1. Zn2CdS2Te in P3m1, #156, neutral v_Zn (next to 3 S and 1 Te), 24-atom cell: r²SCAN average outward movement of the atoms coordinating the defect site -0.030 Å, maximum displacement of a host atom from its unrelaxed position 0.264 Å
2. FeCl4 in Cmmm, #65, neutral v_Cl (2-fold site), 40-atom cell: rVV10 average outward movement of the atoms coordinating the defect site 0.155 Å, maximum displacement of a host atom from its unrelaxed position 0.219 Å